DFT results

Task: estimate the ωB97M-V/SMD//B3LYP-D4 result for the aqueous cleavage of the Al-P bond of AlCl2(H2O)-PH2 (a cluster model of AlP) by HF (3 further explicit waters, etchant at 1 mol/L, a path on which the metal first binds the new group) (remark: this method missed its lab check; the metal has fewer neighbors than in many solids, so may react far more easily than its film; the metal may hold too few waters; ωB97M-V's barriers on metals are below measured ones).
Answer: gas-phase electronic part of the Gibbs energy barrier at 25 °C 68.9 kJ/mol, continuum solvation part of the Gibbs energy barrier at 25 °C -9.1 kJ/mol, zero-point part of the Gibbs energy barrier at 25 °C -1.7 kJ/mol, thermal enthalpy part of the Gibbs energy barrier at 25 °C -0.4 kJ/mol and entropic (-TΔS) part of the Gibbs energy barrier at 25 °C 0.4 kJ/mol

Q: What does ωB97M-V/SMD//B3LYP-D4 give for the aqueous oxidation of the Si-Si bond of Si(SiH3)F2-SiH3 (a cluster model of silicon) by HO2⁻ (2 further explicit waters, etchant at 1 mol/L, multistep oxidation) (remark: this method missed its lab check)?
A: The gas-phase electronic part of the Gibbs energy barrier at 25 °C is 14.4 kJ/mol, the continuum solvation part of the Gibbs energy barrier at 25 °C is 17.9 kJ/mol, the zero-point part of the Gibbs energy barrier at 25 °C is -5.3 kJ/mol, the thermal enthalpy part of the Gibbs energy barrier at 25 °C is -0.4 kJ/mol and the entropic (-TΔS) part of the Gibbs energy barrier at 25 °C is 1.0 kJ/mol.

Q: What does ωB97M-V/SMD//B3LYP-D4 give for the rupture of the Si–H bond in Si(OH)3-H by hydrolysis in aqueous medium with H3PO4 as promoter (3 further explicit waters, etchant at 1 mol/L, associative path) (remark: this method missed its lab check)?
A: The gas-phase electronic part of the Gibbs energy barrier at 25 °C is 28.0 kJ/mol, the continuum solvation part of the Gibbs energy barrier at 25 °C is 28.2 kJ/mol, the zero-point part of the Gibbs energy barrier at 25 °C is -3.5 kJ/mol, the thermal enthalpy part of the Gibbs energy barrier at 25 °C is -2.5 kJ/mol and the entropic (-TΔS) part of the Gibbs energy barrier at 25 °C is 55.1 kJ/mol.

Q: What does ωB97M-V/SMD//B3LYP-D4 give for the cleavage of the Sc–O bond by H2O2 (O–O bond retained) in water for the Sc(OH)2(H2O)-OSc(OH)2(H2O) cluster model of Sc2O3 (3 further explicit waters, etchant at 1 mol/L, a path on which the metal first binds the new group) (remark: this method missed its lab check; the metal has fewer neighbors than in many solids, so may react far more easily than its film; the metal may hold too few waters; ωB97M-V's barriers on metals are below measured ones; forms with a further bridge, which can be much lower, were left out)?
A: The gas-phase electronic part of the Gibbs energy barrier at 25 °C is -8.1 kJ/mol, the continuum solvation part of the Gibbs energy barrier at 25 °C is 49.3 kJ/mol, the zero-point part of the Gibbs energy barrier at 25 °C is 2.6 kJ/mol, the thermal enthalpy part of the Gibbs energy barrier at 25 °C is -5.6 kJ/mol and the entropic (-TΔS) part of the Gibbs energy barrier at 25 °C is 11.4 kJ/mol.

Task: estimate the ωB97M-V/SMD//B3LYP-D4 result for HF attack on Si(OH)3-CH2Si(OH)3 (a cluster representing SiC or SiCO) in water leading to Si–C cleavage (3 further explicit waters, etchant at 1 mol/L, associative path) (remark: this method missed its lab check).
Answer: gas-phase electronic part of the Gibbs energy barrier at 25 °C 68.7 kJ/mol, continuum solvation part of the Gibbs energy barrier at 25 °C 12.1 kJ/mol, zero-point part of the Gibbs energy barrier at 25 °C 9.2 kJ/mol, thermal enthalpy part of the Gibbs energy barrier at 25 °C -3.9 kJ/mol and entropic (-TΔS) part of the Gibbs energy barrier at 25 °C 61.6 kJ/mol

Task: estimate the ωB97M-V/SMD//B3LYP-D4 result for the aqueous cleavage of the Ti-N bond of TiF3-NH2 (a cluster model of the oxidised surface of a nitride of Ti) by HCl (3 further explicit waters, etchant at 1 mol/L, its parts already together, a path on which the metal first binds the new group) (remark: this method missed its lab check; the metal has fewer neighbors than in many solids, so may react far more easily than its film; the metal may hold too few waters; ωB97M-V's barriers on metals are below measured ones).
Answer: gas-phase electronic part of the Gibbs energy barrier at 25 °C 39.2 kJ/mol, continuum solvation part of the Gibbs energy barrier at 25 °C 32.3 kJ/mol, zero-point part of the Gibbs energy barrier at 25 °C -5.0 kJ/mol, thermal enthalpy part of the Gibbs energy barrier at 25 °C 0.7 kJ/mol and entropic (-TΔS) part of the Gibbs energy barrier at 25 °C -2.7 kJ/mol

Q: What does ωB97M-V/SMD//B3LYP-D4 give for Sn silicate Sn-O scission by HF with H3O⁺ (aqueous, cluster model SnF3-OSi(OH)3) (3 further explicit waters, etchant at 1 mol/L, its parts already together, a path on which the metal first binds the new group) (remark: this method missed its lab check; the metal has fewer neighbors than in many solids, so may react far more easily than its film; the metal may hold too few waters; ωB97M-V's barriers on metals are below measured ones; forms with a further bridge, which can be much lower, were left out)?
A: The gas-phase electronic part of the Gibbs energy barrier at 25 °C is 51.5 kJ/mol, the continuum solvation part of the Gibbs energy barrier at 25 °C is -12.7 kJ/mol, the zero-point part of the Gibbs energy barrier at 25 °C is -7.8 kJ/mol, the thermal enthalpy part of the Gibbs energy barrier at 25 °C is 0.7 kJ/mol and the entropic (-TΔS) part of the Gibbs energy barrier at 25 °C is -0.5 kJ/mol.

Task: estimate the ωB97M-V/SMD//B3LYP-D4 result for the aqueous cleavage of the Si-O bond of Si(OH)2F-OSiH3 (a cluster model of SiO2) by water (no further explicit waters, etchant at 1 mol/L, associative path) (remark: this method missed its lab check).
Answer: gas-phase electronic part of the Gibbs energy barrier at 25 °C 87.8 kJ/mol, continuum solvation part of the Gibbs energy barrier at 25 °C 5.0 kJ/mol, zero-point part of the Gibbs energy barrier at 25 °C 3.5 kJ/mol, thermal enthalpy part of the Gibbs energy barrier at 25 °C -5.7 kJ/mol and entropic (-TΔS) part of the Gibbs energy barrier at 25 °C 35.1 kJ/mol

Q: What does ωB97M-V/SMD//B3LYP-D4 give for water attack on cluster-modeled AlN (AlCl2(H2O)-NHAl(OH)2(H2O)) with Al-N bond rupture in aqueous solution (3 further explicit waters, in pure water, hydrolysis) (remark: this method missed its lab check; the metal has fewer neighbors than in many solids, so may react far more easily than its film; the metal may hold too few waters; ωB97M-V's barriers on metals are below measured ones; forms with a further bridge, which can be much lower, were left out)?
A: The gas-phase electronic part of the Gibbs energy barrier at 25 °C is 89.0 kJ/mol, the continuum solvation part of the Gibbs energy barrier at 25 °C is -18.1 kJ/mol, the zero-point part of the Gibbs energy barrier at 25 °C is -8.4 kJ/mol, the thermal enthalpy part of the Gibbs energy barrier at 25 °C is 0.0 kJ/mol and the entropic (-TΔS) part of the Gibbs energy barrier at 25 °C is -0.3 kJ/mol.

Q: What does ωB97M-V/SMD//B3LYP-D4 give for the cleavage of the Si–N bond of the silicon nitride cluster model SiF3-N(SiH3)2 by H3PO4 in aqueous solution (1 further explicit water, etchant at 1 mol/L, associative path) (remark: this method missed its lab check; ωB97M-V's Si-N barriers are far below those from measured etch rates)?
A: The gas-phase electronic part of the Gibbs energy barrier at 25 °C is -38.3 kJ/mol, the continuum solvation part of the Gibbs energy barrier at 25 °C is 18.0 kJ/mol, the zero-point part of the Gibbs energy barrier at 25 °C is 2.4 kJ/mol, the thermal enthalpy part of the Gibbs energy barrier at 25 °C is -4.1 kJ/mol and the entropic (-TΔS) part of the Gibbs energy barrier at 25 °C is 64.5 kJ/mol.

Task: estimate the ωB97M-V/SMD//B3LYP-D4 result for the aqueous cleavage of the Si-O bond of Si(OH)F2-OH by HO2⁻ (keeping its O-O bond) (3 further explicit waters, etchant at 1 mol/L, associative path) (remark: this method missed its lab check).
Answer: gas-phase electronic part of the Gibbs energy barrier at 25 °C 102.1 kJ/mol, continuum solvation part of the Gibbs energy barrier at 25 °C -1.5 kJ/mol, zero-point part of the Gibbs energy barrier at 25 °C -10.1 kJ/mol, thermal enthalpy part of the Gibbs energy barrier at 25 °C 0.5 kJ/mol and entropic (-TΔS) part of the Gibbs energy barrier at 25 °C 0.2 kJ/mol

Task: estimate the ωB97M-V/SMD//B3LYP-D4 result for splitting of Si(OSiH3)(CH3)2–OSiH3 (a cluster mimicking low-k organosilica) at the Si–O bond by H3PO4 and H3O⁺ acting together in water (3 further explicit waters, etchant at 1 mol/L, its parts already together, associative path) (remark: this method missed its lab check).
Answer: gas-phase electronic part of the Gibbs energy barrier at 25 °C 16.6 kJ/mol, continuum solvation part of the Gibbs energy barrier at 25 °C -1.6 kJ/mol, zero-point part of the Gibbs energy barrier at 25 °C 6.6 kJ/mol, thermal enthalpy part of the Gibbs energy barrier at 25 °C 0.4 kJ/mol and entropic (-TΔS) part of the Gibbs energy barrier at 25 °C 58.9 kJ/mol

Q: What does ωB97M-V/SMD//B3LYP-D4 give for the aqueous cleavage of the Al-N bond of Al(OH)2(H2O)-NHAl(OH)2(H2O) (a cluster model of AlN) by oxalic acid (3 further explicit waters, etchant at 1 mol/L, a path on which the metal first binds the new group) (remark: this method missed its lab check; the metal has fewer neighbors than in many solids, so may react far more easily than its film; the metal may hold too few waters; ωB97M-V's barriers on metals are below measured ones; forms with a further bridge, which can be much lower, were left out)?
A: The gas-phase electronic part of the Gibbs energy barrier at 25 °C is 87.5 kJ/mol, the continuum solvation part of the Gibbs energy barrier at 25 °C is -1.2 kJ/mol, the zero-point part of the Gibbs energy barrier at 25 °C is -12.6 kJ/mol, the thermal enthalpy part of the Gibbs energy barrier at 25 °C is 0.5 kJ/mol and the entropic (-TΔS) part of the Gibbs energy barrier at 25 °C is -1.9 kJ/mol.

Task: estimate the ωB97M-V/SMD//B3LYP-D4 result for the aqueous cleavage of the Sn-N bond of SnF3-NHSn(OH)3 (a cluster model of the oxidised surface of a nitride of Sn) by acid hydrolysis with H3O⁺ (3 further explicit waters, etchant at 1 mol/L, hydrolysis) (remark: this method missed its lab check; the metal has fewer neighbors than in many solids, so may react far more easily than its film; the metal may hold too few waters; ωB97M-V's barriers on metals are below measured ones; forms with a further bridge, which can be much lower, were left out).
Answer: gas-phase electronic part of the Gibbs energy barrier at 25 °C 148.6 kJ/mol, continuum solvation part of the Gibbs energy barrier at 25 °C -57.7 kJ/mol, zero-point part of the Gibbs energy barrier at 25 °C -1.7 kJ/mol, thermal enthalpy part of the Gibbs energy barrier at 25 °C -0.4 kJ/mol and entropic (-TΔS) part of the Gibbs energy barrier at 25 °C 0.7 kJ/mol